harmonic transition-state theory on r2SCAN+rVV10//rev-vdW-DF2 gives splitting of chemisorbed COH into adsorbed CO and a hydrogen adatom on Si-terminated TaSi2(10-12) (remark: the same calculation in rev-vdW-DF2 missed its lab check on barriers) a log10 of the forward rate constant in s⁻¹ (200 °C) of 8.9, a log10 of the forward rate constant in s⁻¹ (300 °C) of 9.6, a log10 of the forward rate constant in s⁻¹ (400 °C) of 10.0 and a log10 of the backward rate constant in s⁻¹ (300 °C, per site at unit coverages) of 0.6.
RPBE//r2SCAN+rVV10 gives the reaction Hf(Me2amd)* + Cl* + H(Me2amd)(g) → Hf(Me2amd)2* + HCl(g) (Me2amd = N,N'-dimethylacetamidinate) at a top Hf atom (originally bonded to 4 O and 3 Cl) on chlorinated m-HfO2(-111), Cl areal density 9.2 × 10¹⁴ cm⁻² (A = 1.31 nm² per surface cell) (remark: not checked against measurements; includes the strain of a crowded layer; may include a rearrangement of the surface) a reaction energy of the ligand's uptake of 1.17 eV.
LAK on r2SCAN geometries gives an O atom (bonded to 4 Zn at 1.90 to 2.01 Å) in In-Zn-O in the amorphous phase (In:Zn at. ratio 1:5) (quenched structure 1, no defects) (remark: such values missed their lab check; a learned potential made the glass) a quadrupole coupling C_Q of ¹⁷O of -1.14 MHz.
B3LYP-D4/C-PCM gives the aqueous cleavage of the Si-C bond of Si(OH)3-CH2SiH3 (a cluster model of SiC or SiCO) by HF with H3O⁺ (3 further explicit waters, etchant at 1 mol/L, its parts already together, dissociative path) (remark: this method missed its lab check) a Gibbs energy rise at 25 °C (between the two points that set ωB97M-V's barrier) of 149.3 kJ/mol.
harmonic transition-state theory on RPBE//rev-vdW-DF2 predicts that the reaction Ru(chd)(CO)3* → Ru(cyclo[CH2CHCHCHCHCH])(CO)3* + H* on Ru(0001) precovered with 10.1 O per nm² (1.59 nm² cell, chd: 1,3-cyclohexadiene) has a log10 of the backward rate constant in s⁻¹ (300 °C, per site at unit coverages) of 5.6 and a log10 of the reaction probability per collision from the gas (300 °C, if the layer doesn't block it) of -22.3.
DFT-HSE06 predicts that substitutional Ti on the W site in 2H-tungsten diselenide (No. 194) (remark: less sure for a partly filled d or f shell; a lower state may be missing; this method missed its lab check) has a transition level above valence band (0/-1) of 0.27 eV and a transition level below conduction band (0/-1) of 1.24 eV.
ωB97M-V/C-PCM//B3LYP-D4 gives the breaking of the Si-N bond by OH⁻(aq) in SiN_x modeled as the cluster Si(NHSiH3)(OH)2-NHSiH3 (3 extra explicit H2O, [etchant] = 1 M, associative alternative to the lowest pathway found) (remark: this method missed its lab check; ωB97M-V's Si-N barriers are far below those from measured etch rates) a Gibbs energy barrier at 25 °C (largest rise from the reactants or any minimum reached first) of 69.0 kJ/mol.
DFT-r2SCAN gives an interstitial Ru atom in cassiterite (tin dioxide) a Bader charge of the Ru atom (defect charge +4) of 1.75 e, a Bader charge of the Ru atom (defect charge +3) of 1.39 e and a Bader charge of the Ru atom (defect charge +2) of 0.99 e.